{"compound": "Pb3CdSSe3", "system": "neutral Se-on-S antisite (Se_S) in a sheet, supercell of 32 atoms", "method": "HISS", "remark": "doubtful", "electron affinity χ [eV]": 3.2}
{"compound": "CsTeSe3(001) surface", "space_group": "P2_1/c", "system": "thickness t = 19.6 Å", "method": "DFT-HSE06", "electron affinity χ [eV]": 2.8}
{"compound": "HgZnSe2(010) surface", "space_group": "Cm", "system": "thickness t = 10.3 Å", "method": "DFT-r2SCAN", "electron affinity χ [eV]": 4.5}
{"compound": "LaO2(010) surface", "space_group": "C2/m", "system": "thickness t = 6.1 Å", "method": "DFT-HSE06", "electron affinity χ [eV]": 0.8}
{"compound": "Cu2TeCl6", "space_group": "R-3", "system": "sheet, 2 layers", "method": "HSE06+D3", "electron affinity χ [eV]": 4.0}
{"compound": "KAgC2(110) surface", "space_group": "P4/mmm", "system": "thickness t = 6.0 Å", "method": "r²SCAN+rVV10", "electron affinity χ [eV]": 2.3}
{"compound": "HfAuN(10-11) surface", "space_group": "R-3m", "system": "thickness t = 12.1 Å", "method": "DFT-PBEsol", "remark": "doubtful: the cells may differ in a second way, such as a distortion that only some of them made, so their differences needn't come from the stated change", "electron affinity χ [eV]": 4.5}
{"compound": "YMoN3(100) surface", "space_group": "Ama2", "system": "thickness t = 7.4 Å", "method": "DFT-PBEsol", "electron affinity χ [eV]": 2.8}
{"compound": "K2TeBr4I2(001) surface", "space_group": "C2/m", "system": "thickness t = 6.4 Å", "method": "DFT-PBEsol", "electron affinity χ [eV]": 4.0}
{"compound": "Sn2PtS6", "space_group": "C2/m", "system": "nanosheet, 1-layer", "method": "optB86b-vdW", "electron affinity χ [eV]": 5.0}
{"compound": "stannite Cu2HgSiTe4", "space_group": "I-42m", "system": "(100) surface, 6.1 Å film", "method": "DFT-HSE06", "electron affinity χ [eV]": 4.1}
{"compound": "Zn2HfO4(010) surface", "space_group": "Pbam", "system": "thickness t = 4.8 Å", "method": "DFT-r2SCAN", "electron affinity χ [eV]": 2.7}